First-principles data

When Sn₂AuPd (P3̄m1) is calculated with rMS-RPBEl (remark: doubtful: it includes the strain energy of another functional's geometry), the formation energy from the elements is -0.4 eV/atom. When CuPt₂Ti (I4/mmm) is calculated with HSE06, the calculated electronic band gap is 0.0 eV.